Calculated properties

| Compound | Symmetry | Case | Theory | Defect formation energy [eV] |
|---|---|---|---|---|
| SrNiGa<sub>3</sub> | I4mm, no. 107 | neutral V<sub>Ga</sub> (5-fold site), 25-atom supercell, elemental reference states | SevenNet-l3i5 (machine-learned potential) | 1.1 |